compound & space group & system & method & computed energy gap [eV] & experimental value \\
\hline
Ba4Sr & - & (100) film, about 11 Å thick ({210} on the underlying cubic axes), with Cs for the outermost Ba & MS2 & 0.00 & - \\
PtCu5(010) surface & No. 65 & 5.4 Å thick layer & DFT-PBEsol & 0.00 & - \\
CdO & F-43m & (110) surface, 5.4 Å film & PBE+D3 & 0.79 & bulk CdO (Fm-3m): optical gap = 2.5 eV (direct) \\
ordered PbS0.4Se0.6 & No. 12 & - & r2SCAN+rVV10 & 0.69 & - \\
Cu2Ag4GaSn & No. 38 & - & DFT-r2SCAN & 0.00 & - \\
CaPbS2 & R-3m & (11-20) surface, 8.1 Å film & rSCAN & 2.13 & - \\
WReSe4 & No. 2 & sheet, 1L nanosheet & PBE+D3(BJ) & 0.00 & - \\
W2S3Se & Cm & sheet, 3 layers & HSE06@PBE & 1.21 & - \\